First-principles data

crystal	space group	case	method	electron affinity [eV]
InGa2AlP4	P3m1	(11-20) surface, 3.9 Å film	hybrid DFT (HSE06)	3.50
MgCd4S5	R3m	(11-20) surface, 6.2 Å film	EV93	3.32
SnGe2	I4_1/amd	(0 0 1) surface plane, H-terminated 13.5 Å slab	DFT (r2SCAN)	4.10
RbMgIrCl6	P312	(11-20) surface, 12.5 Å film	DFT (r2SCAN)	5.16
PtSnO4	Cmmm	(0 1 0) surface plane, 6.6 Å slab	hybrid DFT (HSE06)	6.31
HgSe	-	neutral Hg-site vacancy in a sheet, supercell of 32 atoms	HSE03	3.87
Na2KP	Fm-3m	(1 1 0) surface plane, 12.7 Å slab	DFT (PBEsol)	2.66
AgAsO3	R-3	(10-11) surface, 12.4 Å film	TASK	4.51
BiSO3F	P2_1/m	(0 0 1) surface plane, 12.9 Å slab	hybrid DFT (HSE06)	3.22
SnFBr	P2_1/m	freestanding sheet, 1 ML	DFT-LDA	3.28
CsHgBrI2	P21/m	(010) surface, 13.4 Å film	DFT-LDA	4.05
YBr3	-	sheet	DFT (r2SCAN)	3.26